PtNiCu3 (space group R3m, no. 160) (+2% equibiaxial strain in (0001)) was studied in DFT (PBEsol), where its total magnetic moment per atom equals 0.08 Bohr magnetons per atom.